DFT results

Ca5Si2Bi (space group Fmmm), neutral Bi vacancy, 32-atom cell by DFT (r2SCAN) -> average outward displacement of the defect's nearest neighbors 0.006 Å, largest atomic shift in the host crystal 0.148 Å
Cu₂HgSiS₂Se₂ (space group C2), neutral Si antisite on the Cu site, 32 atoms/cell by DFT (r2SCAN) -> average outward displacement of the defect's nearest neighbors 0.071 Å, largest atomic shift in the host crystal 0.770 Å
MgSc14Hf (space group P4/mmm), neutral Sc vacancy (site 1 of 5), 32-atom cell by DFT (r2SCAN) -> average outward displacement of the defect's nearest neighbors 0.011 Å, largest atomic shift in the host crystal 0.082 Å
Al6As5Sb (space group C222), neutral Al vacancy (next to 3 As and 1 Sb), 24-atom cell by DFT (r2SCAN) -> average outward displacement of the defect's nearest neighbors -0.104 Å, largest atomic shift in the host crystal 0.439 Å
Sc₂MnNi₂ (space group C2/m), neutral Mn antisite on the Sc site, 30 atoms/cell by DFT (r2SCAN) -> average outward displacement of the defect's nearest neighbors -0.032 Å, largest atomic shift in the host crystal 0.066 Å
Au₆AgIn₃ (space group P2₁/m), neutral Au antisite on the In site (next to 1 Ag and 8 Au), 40 atoms/cell by DFT (PBEsol) -> average outward displacement of the defect's nearest neighbors -0.030 Å, largest atomic shift in the host crystal 0.239 Å
Sc10Ga3Bi3 (space group P-62m), neutral Sc-on-Bi antisite, 32-atom cell by DFT (r2SCAN) -> average outward displacement of the defect's nearest neighbors -0.040 Å, largest atomic shift in the host crystal 0.228 Å
LiNi₂P₂ (space group I4/mmm), neutral missing Ni atom, 25 atoms/cell by DFT (r2SCAN) -> average outward displacement of the defect's nearest neighbors -0.036 Å, largest atomic shift in the host crystal 0.071 Å
Zn2SSe (space group Cm), neutral Se-on-S antisite (site 2 of 4), 32-atom cell by DFT (r2SCAN) -> average outward displacement of the defect's nearest neighbors 0.083 Å, largest atomic shift in the host crystal 0.090 Å
MgMn₂Cl₆ (space group C2/m), neutral missing Cl atom (next to 2 Mg and 1 Mn), 36 atoms/cell by r2SCAN+rVV10 (remark: not the ground state; doubtful: the run may have ended in a false, metastable or unconverged electronic or spin state) -> average outward displacement of the defect's nearest neighbors 0.349 Å, largest atomic shift in the host crystal 0.516 Å
ThFeH₆ (space group R3̄m), neutral Fe antisite on the Th site, 32 atoms/cell by hybrid DFT (HSE06) -> average outward displacement of the defect's nearest neighbors 0.047 Å, largest atomic shift in the host crystal 1.234 Å
Mo₅RuIrAl (space group Pmm2), neutral Ir antisite on the Ru site, 32 atoms/cell by DFT (r2SCAN) -> average outward displacement of the defect's nearest neighbors 0.006 Å, largest atomic shift in the host crystal 0.039 Å
BiAlF₆ (space group R3̄), neutral missing Al atom, 32 atoms/cell by DFT (r2SCAN) -> average outward displacement of the defect's nearest neighbors 0.282 Å, largest atomic shift in the host crystal 0.284 Å
Ni₄ZnO₅ (space group C2/m), neutral Zn antisite on the Ni site (site 1 of 2), 30 atoms/cell by DFT (r2SCAN) (remark: not the ground state) -> average outward displacement of the defect's nearest neighbors 0.019 Å, largest atomic shift in the host crystal 0.027 Å
NbW₇ (space group R3̄m), neutral missing Nb atom, 32 atoms/cell by DFT (r2SCAN) -> average outward displacement of the defect's nearest neighbors -0.042 Å, largest atomic shift in the host crystal 0.088 Å
ZrPdTe₄ (space group P3̄m1), neutral Te antisite on the Zr site, 24 atoms/cell by r2SCAN+rVV10 -> average outward displacement of the defect's nearest neighbors 0.074 Å, largest atomic shift in the host crystal 0.076 Å
Sc₄GeC₂Bi (space group P6̄m2), neutral missing Ge atom, 32 atoms/cell by DFT (r2SCAN) -> average outward displacement of the defect's nearest neighbors 0.041 Å, largest atomic shift in the host crystal 0.252 Å
Ba₂UCu₂S₅ (space group C2/m), neutral U antisite on the Cu site, 30 atoms/cell by DFT (PBEsol) -> average outward displacement of the defect's nearest neighbors 0.195 Å, largest atomic shift in the host crystal 0.358 Å
Pb3TeO4I2 (space group C2), neutral Pb vacancy (site 3 of 3), 30-atom cell by DFT (r2SCAN) -> average outward displacement of the defect's nearest neighbors 0.199 Å, largest atomic shift in the host crystal 0.336 Å
Hf3Cu6Ga5 (space group C2/m), neutral Cu vacancy (6-fold site), 28-atom cell by DFT (r2SCAN) -> average outward displacement of the defect's nearest neighbors -0.012 Å, largest atomic shift in the host crystal 0.450 Å
Cs₂NaTlF₆ (space group Fm3̄m), neutral missing Cs atom, 40 atoms/cell by DFT (r2SCAN) -> average outward displacement of the defect's nearest neighbors 0.109 Å, largest atomic shift in the host crystal 0.110 Å
La₈Ru₃Pt₂ (space group P1̄), neutral Pt antisite on the La site (next to 2 Pt and 2 Ru), 26 atoms/cell by DFT (r2SCAN) (remark: doubtful: the result may have an error that comes from the set-up or the analysis) -> average outward displacement of the defect's nearest neighbors -0.580 Å
Ti₂CGe MAX phase, neutral missing C atom, 32 atoms/cell by DFT (r2SCAN) -> average outward displacement of the defect's nearest neighbors 0.057 Å, largest atomic shift in the host crystal 0.058 Å
Ag₃Cu₂Al (space group P3m1), neutral missing Cu atom (site 1 of 2), 24 atoms/cell by DFT (r2SCAN) -> average outward displacement of the defect's nearest neighbors -0.044 Å, largest atomic shift in the host crystal 0.131 Å
Zr5Cu3 (space group P4/mmm), neutral Zr vacancy (site 3 of 3), 32-atom cell by DFT (r2SCAN) -> average outward displacement of the defect's nearest neighbors -0.135 Å, largest atomic shift in the host crystal 0.416 Å
TaNb2VN4 (space group P-6m2), neutral V vacancy, 32-atom cell by DFT (r2SCAN) -> average outward displacement of the defect's nearest neighbors 0.115 Å, largest atomic shift in the host crystal 0.138 Å
Y₃RhSi₃ (space group P1̄), neutral missing Y atom (16-fold site), 28 atoms/cell by DFT (r2SCAN) -> average outward displacement of the defect's nearest neighbors -0.025 Å, largest atomic shift in the host crystal 0.128 Å
AgCuO₂ (space group P6₃/mmc), neutral missing Ag atom, 32 atoms/cell by DFT (r2SCAN) -> average outward displacement of the defect's nearest neighbors 0.016 Å, largest atomic shift in the host crystal 0.019 Å
ordered Hf₀.₅Zr₀.₂₅Ti₀.₂₅O₂ (space group Pm), neutral missing Hf atom (site 1 of 2), 24 atoms/cell by DFT (PBEsol) -> average outward displacement of the defect's nearest neighbors 0.103 Å, largest atomic shift in the host crystal 0.248 Å
In₅N₂PAs₂ (space group Cm), neutral missing As atom (site 2 of 2), 30 atoms/cell by DFT (PBEsol) -> average outward displacement of the defect's nearest neighbors -0.456 Å, largest atomic shift in the host crystal 0.681 Å
InCr₄CoSe₈ (space group F4̄3m), neutral Co antisite on the Cr site, 28 atoms/cell by DFT (PBEsol) -> average outward displacement of the defect's nearest neighbors -0.083 Å, largest atomic shift in the host crystal 0.100 Å
MgLa2Ni4Ge3 (space group P-4m2), neutral La vacancy, 30-atom cell by DFT (r2SCAN) -> average outward displacement of the defect's nearest neighbors -0.041 Å, largest atomic shift in the host crystal 0.316 Å